Computed values

LDA run on SnSi₄C₃Ge₂ (Imm2) finished: formation energy = 0.25 eV/atom
PET-OMAD-S (machine-learned potential) run on Sn₂AuSrGe (I4mm) finished: elastic stiffness constant C44 = 14.21 GPa, isotropic Poisson ratio (VRH) = 0.399, longitudinal wave speed cL in a polycrystal = 3.067 km s⁻¹, aggregate shear-wave velocity VS = 1.257 km s⁻¹, θD^el = 144.9 K
SevenNet-l3i5 (machine-learned potential) run on MnGeSb₂O₈ (Cmmm) (remark: not the ground state; without LO-TO splitting) finished: top zone-centre optical mode = 691 cm^-1
r2SCAN run on Pb₄SbAsBr₂ (I-4m2), +4.5% biaxial strain in the (001) plane, other dimensions held finished: strain energy = 35.87 meV/atom, average in-plane normal stress (+ tensile, − compressive) = 3.442 GPa